RPBE predicts that Co-for-Si substitution at the Σ11 (113)[11̄0] symmetric tilt grain boundary in cubic fluorite-type CoSi₂ (1 antisite/0.94 nm²) (remark: not checked against measurements) has an E_seg,min (from a substitutional site in bulk CoSi₂, negative if bound) of -1.02 eV.